A neutral chlorine vacancy (V_Cl) in ReOCl4 in I4, No. 79 (30-atom cell, μ_i = μ_i(pure element)) was studied in r²SCAN+rVV10, where its defect formation energy equals 1.98 eV.